Simulation summary

CaLa$_{2}$Mg$_{9}$ (R$\bar{3}$m, no. 166) by DFT (r2SCAN) → second-order elastic constant C$_{11}$ 56.1 GPa, second-order elastic constant C$_{12}$ 24.9 GPa, second-order elastic constant C$_{13}$ 20.9 GPa, second-order elastic constant C$_{33}$ 69.5 GPa, second-order elastic constant C$_{44}$ 20.5 GPa, second-order elastic constant C$_{14}$ 0.7 GPa
AuTi$_{3}$N$_{2}$ (P6$_{3}$/mmc, no. 194) by DFT (r2SCAN) → Au 5d orbital occupancy per atom 9.6, occupied Au 5d band center relative to the Fermi level -4.93 eV, Ti 3d orbital occupancy per atom 2.6, occupied Ti 3d band center relative to the Fermi level -3.16 eV, N 2p orbital occupancy per atom 4.2, occupied N 2p band center relative to the Fermi level -5.73 eV
Y$_{2}$SnS$_{4}$ (C2/m, no. 12) by r²SCAN+rVV10 → electron band mass 0.58 m_0
Cu2ZnGeTe3S (Cm) by r²SCAN+rVV10 → ⟨V$_{Bader}$⟩(Cu) 15.8 Å³, ⟨V$_{Bader}$⟩(Zn) 16.1 Å³, ⟨V$_{Bader}$⟩(Ge) 19.1 Å³, ⟨V$_{Bader}$⟩(Te) 34.6 Å³, ⟨V$_{Bader}$⟩(S) 24.7 Å³
Co2MnAl (P4/mmm) by DFT (r2SCAN) → ⟨V$_{Bader}$⟩(Co) 14.9 Å³, ⟨V$_{Bader}$⟩(Mn) 10.5 Å³, ⟨V$_{Bader}$⟩(Al) 5.1 Å³
InNb$_{4}$S$_{8}$ (F$\bar{4}$3m, no. 216) by DFT (r2SCAN) → In 5s orbital occupancy per atom 1.0, occupied In 5s band center relative to the Fermi level -7.76 eV, In 5p orbital occupancy per atom 1.5, Nb 4d orbital occupancy per atom 4.0, S 3p orbital occupancy per atom 4.5, occupied S 3p band center relative to the Fermi level -3.99 eV
SrAg$_{2}$SnBr$_{6}$ (R$\bar{3}$, no. 148) by r²SCAN+rVV10 → formation energy -1.10 eV atom⁻¹
Pt$_{2}$Ag$_{2}$Au$_{5}$ (P$\bar{1}$, no. 2) by DFT (r2SCAN) → electric field gradient (EFG) V$_{zz}$ at silver nuclei -1.19 ×10²¹ V/m², Ag quadrupolar asymmetry parameter η$_{Q}$ 0.68
HfV$_{2}$O$_{6}$ (Cm, no. 8) by r²SCAN+U → effective mass m$_{n}$* for electrons 5° away from the c axis 3.0 m_0, electron m* (∥ b) 4.6 m_0, m$_{e}$* at 5° from the (100) plane normal 7.6 m_0
MoNiAs (Pnma) by DFT (r2SCAN) → calculated bandgap 0.00 eV
RbCaIrH6 (F-43m) by DFT (r2SCAN) → r2SCAN gap without SOC 3.45 eV
Y$_{2}$Ni$_{4}$PdAs$_{3}$ (P$\bar{4}$m2, no. 115) by DFT (r2SCAN) → real dielectric function ε$_{1}$(633 nm) 0.29, imaginary dielectric function ε$_{2}$(633 nm) 15